Computed values

## In2SSe2 [P-3m1], +2% biaxial strain in the (0001) plane
mBJ results
calculated minimum direct band gap: 1.458 eV

## Mo4Se7Te [Pm, monoclinic], +4.5% equibiaxial strain in (001), other strain components zero
PBE+SOC results
calculated minimum direct band gap: 0.730 eV